Computed values

When dicarbonyl(cyclopentadienyl)(ethyl)ruthenium adsorbed on a full inhibitor layer of bis(dimethylamino)dimethylsilane (bound by SiMe2(NMe2)2 → SiC6H17N2* + ½ H2; 1.9 per nm²) on clean Ru(0001) (A = 1.57 nm² per cell) is calculated with transition-state theory on optB88-vdW//r2SCAN+rVV10 (remark: not checked against measurements; with estimated vibrations), the Arrhenius activation energy of molecular desorption at 250 °C is 0.66 eV, the log10[k_des,mol (s⁻¹)] at 150 °C is 10.1, the log10[k_des,mol (s⁻¹)] at 250 °C is 11.6 and the log10[k_des,mol (s⁻¹)] at 350 °C is 12.6.
We ran LAK on r2SCAN geometries on a Ga atom (bonded to 5 O at 1.84 to 2.06 Å) in amorphous Ga-Zn oxide (Ga:Zn = 1:1) (defect-free, quenched sample 1) (remark: such values missed their lab check; a learned potential made the glass) and found that its ⁷¹Ga quadrupole coupling C_Q (eQV_zz/h) is -11.2 MHz.
We ran ωB97M-V//ωB97X-D3(BJ) on the gas-phase dissociation TiCl3(NHtBu)⁺ → TiCl2(NHtBu)⁺ (rearranged) + Cl (remark: not checked against measurements; the ion is at best metastable) and found that its energy change on dissociation at 0 K is 2.56 eV.
We ran HSE06 on r2SCAN geometries on an O atom (bonded to 2 Ga and 1 Zn; 3.33 Å from the defect) at interstitial H (charge -1; as a hydroxyl; nearest metals Zn at 2.6 Å, In at 2.8 Å, Ga at 2.9 Å, Ga at 2.9 Å and In at 3.1 Å) in low-density amorphous InGaZnO4 (5.53 g/cm³) (remark: such values missed their lab check; a learned potential made the glass; it may ionize in a larger cell; metals trap two of the electrons, and in HSE06 such forms are almost never as stable as charge +1) and found that its ¹⁷O C_Q is 5.00 MHz.
We ran ωB97M-V//ωB97X-D3(BJ) on the gas-phase ion-pair formation e⁻ + Rh(hfac)(C2H4) → Rh(C2H4)⁺ + hfac⁻ + e⁻ (hfac: hexafluoroacetylacetonato) (remark: not checked against measurements) and found that its thermochemical onset at 0 K is 6.72 eV.
We ran r2SCAN-D4//ωB97X-D3(BJ) on gaseous IrCp(CO)(PF3) (name: carbonyl(cyclopentadienyl)(trifluorophosphine)iridium) (remark: not checked against measurements) and found that its IP_vert is 7.67 eV, its IP_ad is 7.38 eV, its electron affinity (adiabatic) is 0.61 eV and its anion vertical detachment energy is 1.58 eV.
When a V_Pt center in Al2Pt [Fm-3m] is calculated with r2SCAN + transition-state theory with r2SCAN vibrations (remark: this method missed its lab check on diffusion in compounds; a lower path may exist), the log10 D_d (D_d in cm²/s, diffusivity of the defect itself, T = 300 °C) is -26.2.
When an antiparallel stack of one upper HfS2 layer and one lower GaS layer with the AbbA AcB stacking pattern (registry given bottom first, anions in caps, strained to a shared lattice constant a) is calculated with HSE06-D3(BJ) on r2SCAN+rVV10 geometries (remark: not checked against measurements), the potential step ΔV (upper minus lower vacuum) is -65.3 mV.
When an O atom (bonded to 4 In; 3.19 Å from the defect) at an O vacancy (charge 0; the missing O was bonded to 3 In; nearest metals In at 1.5 Å, In at 1.8 Å, In at 3.0 Å, In at 3.6 Å and In at 3.7 Å) in amorphous In2O3 is calculated with r2SCAN (remark: such values missed their lab check; a learned potential made the glass), the ¹⁷O C_Q is 1.16 MHz and the EFG asymmetry parameter η is 0.86.
We ran PBEsol on Sr-doped monoclinic ZrO2 (P21/c) with Sr on 6.25% of cation sites and charge-compensating vacancies on 3.12% of O sites (in-plane lattice fixed to the polar phase's (001) plane at 0% biaxial strain, most stable orientation of this phase, one Zr30Sr2O62 special quasirandom structure) (remark: not checked against measurements) and found that its ε_r^S (static, mean) is 20.8, its zero-frequency out-of-plane permittivity, strain-clamped, with the long axis along the film normal and an in-plane twofold axis is 17.6, its orientationally averaged ε_∞ is 5.19, its minimum principal value of the static relative permittivity tensor at fixed strain is 17.5, its ε_2^S (static, ε_1^S ≤ ε_2^S ≤ ε_3^S, principal values) is 22.1 and its highest principal component of the static clamped-strain permittivity is 22.9.
We ran r2SCAN+rVV10 on W_3/1T-HfS2 (monolayer) (adsorbed without reacting with the surface) (remark: this method missed its lab check; rests on an intact structure that is metastable against reacting with the surface) and found that its energy of the heaped or upright form less the flat-lying form is -0.39 eV.
When one H2 molecule in methylated silica glass (SiCOH) with equal numbers of methyl groups and Si atoms (simulation cell Si22C22O33H66) (energetically preferred site in one glass model, centered 2.39 Å from the nearest atom of the unperturbed network, closest approach H–H at 2.47 Å) is calculated with r2SCAN on r2SCAN+rVV10 geometries (remark: not checked against measurements; the glass is a bond-switching model), the insertion energy (from the gas phase, negative when bound) is -0.03 eV.
We ran harmonic transition-state theory on optB88-vdW//rev-vdW-DF2 on the reaction NH3* → NH2* + H* on Mo(110) precovered with 8.0 O per nm² (1.12 nm² cell) (remark: the same calculation in rev-vdW-DF2 missed its lab check on clean surfaces' barriers; any barrier to entering the layer is left out) and found that its common logarithm of the reaction probability per surface collision from the gas phase at 300 °C, layer blocking not included is -1.7.
We ran CCSD(T)//ωB97X-D3(BJ) on the gas-phase dissociative electron attachment e⁻ + Bi(OtBu) → Bi⁻ + OtBu (remark: not checked against measurements) and found that its thermochemical onset at 0 K is 1.23 eV.
When a Mn_Ta center in B-O5Ta2 [C2/c] is calculated with HSE06, the d_NN(Mn–O) at q = -1 is 1.78 Å, the magnitude of the Mn displacement from its lattice site for defect charge -1 is 0.14 Å, the d_NN(Mn–O) at q = -2 is 1.82 Å, the magnitude of the Mn displacement from its lattice site for defect charge -2 is 0.10 Å, the d_NN(Mn–O) at q = -3 is 2.01 Å and the magnitude of the Mn displacement from its lattice site for defect charge -3 is 0.05 Å.
When the reaction [Al(C5H7O2)(H2O)4]²⁺ ⇌ [Al(C5H7O2)(OH)(H2O)3]⁺ + H⁺ in aqueous solution (ligand, in any protonation state: acetylacetonate) is calculated with r2SCAN-D4/SMD//B3LYP-D4 with no outer waters and a literature proton hydration energy (remark: the same calculation in ωB97M-V/SMD missed its lab check; the method's mean absolute error on like measurements is 4.0 log units), the pK_a at 25 °C is 1.5.